Simulation summary

| crystal | space group | functional | incompressibility [GPa] |
|---|---|---|---|
| CsTa4Ru7Ge2As4 | I-4m2 | r²SCAN+rVV10 | 99 |